Compound & Space group & System & Theory & Remark & Result \\
\hline
CaY3Si8CN13 & P3 & - & DFT-r2SCAN & - & mass density 3.98 g/cm³; energy above the convex hull of competing phases 33 meV atom⁻¹; E$_{coh}$ 6.09 eV atom⁻¹ \\
Fe$_3$Al$_4$ & C2/m & - & r²SCAN, from the Fermi surface & - & average unscreened plasma frequency 1.57 eV \\
TiSbTe & P4/nmm & (100) surface & DFT-r2SCAN & - & vacuum work function 4.72 eV \\
Mo$_2$AlSi & Cmcm & - & DFT-r2SCAN & - & V/N 14.8 A^3/atom \\
MnFe & Pmma & - & DFT-r2SCAN & - & minimum site-exchange energy of two unlike atoms 0.35 eV \\
TbCrSi & P4/nmm & (001) surface & DFT-PBEsol & - & surface energy per unit area 0.88 J/m2 \\
LaBiO4 & P21/c & - & DFT-r2SCAN & - & incompressibility 125 GPa \\
Si$_3$AsN$_3$ & P6$_3$mc & - & DD-RSH-CAM & - & bandgap calculated with the DD-RSH-CAM functional 3.39 eV \\
ordered TiTe$_{1.5}$S$_{0.5}$ & P$\bar{3}$m1 & - & r²SCAN+rVV10 & - & mass density 5.53 g/cm³; energy above the convex hull of competing phases 22 meV atom⁻¹; E$_{coh}$ 4.40 eV atom⁻¹; electronic density of states at the Fermi level N(E$_F$) 0.31 per eV per atom \\
BiSc$_2$O$_2$ & I4/mmm & - & DFT-r2SCAN & - & mass density 6.42 g/cm³; energy above the convex hull of competing phases 22 meV atom⁻¹; E$_{coh}$ 5.98 eV atom⁻¹; electronic density of states at the Fermi level N(E$_F$) 0.11 per eV per atom \\
ordered Hf$_{0.5}$Zr$_{0.5}$O$_2$ & Pc & - & DFT-r2SCAN & - & net spin moment 0.00 μB per atom \\
Cu$_2$Ti$_5$O$_{11}$ & P$\bar{1}$ & - & r²SCAN+U & - & incompressibility 96 GPa \\
RbZr$_2$N$_3$ & P$\bar{3}$m1 & (0001) surface & DFT-r2SCAN & may be polar & surface energy per unit area 1.96 J/m2 \\
Sr$_2$Am$_2$O$_5$ & Cmcm & - & DFT-r2SCAN & the magnetic order is undecided & net spin moment 1.33 μB per atom \\
PbAu$_2$O$_4$ & I4$_1$/a & - & DFT-r2SCAN & - & calculated minimum direct energy gap 1.14 eV \\
AgGe$_{10}$O$_{16}$ & C2 & - & DFT-r2SCAN & - & net spin moment 0.00 μB per atom \\